{"formula": "(100) surface of Si0.5Ge0.5 whose dimers each carry OH on silicon and H on germanium, on alternate sides of the row", "case": "etch step (*Ge)(*GeH)(*Si)Si(OH) + HBr(g) → (*Ge)(*GeH)(*Si)SiBr + H2O(g) (HBr replacing OH), central Si, starting bonds to O/Si/Ge/Ge = 1.66/2.36/2.40/2.47 Å, dissociation of the 1.66 Å bond, 1.22 nm² per cell", "xc": "r2SCAN+rVV10", "remark": "not checked against measurements; one random arrangement of the alloy", "E_ads of the reactant (negative if bound) [eV]": -0.47, "E_rxn (non-interacting products minus non-interacting reactants) [eV]": -0.30, "reaction energy before product desorption (relative to isolated reactants) [eV]": -0.71, "desorption energy of the gas-phase product [eV]": 0.41}